Computed values

compound, space group, case, functional, result
Ti3PdAl4, "P4/mmm, #123", -, r2SCAN, lowest formation energy of an A_B + B_A antisite defect pair 1.07 eV
Mg3Rh2Al, "Fd-3m, #227", "neutral magnesium vacancy (V_Mg), μ_Mg at the Mg-rich limit", r2SCAN, E_form 2.14 eV
MgZn7O8, "P3m1, #156", lithium replacing zinc (Li_Zn), "r²SCAN, against HSE06's band edges", depth ΔE of the deepest defect level from the closer of E_c and E_v 0.49 eV; acceptor transition level relative to the valence band maximum 0.49 eV
Pd3Se4, "R-3m, #166", -, r2SCAN, ΔH_f -0.15 eV/atom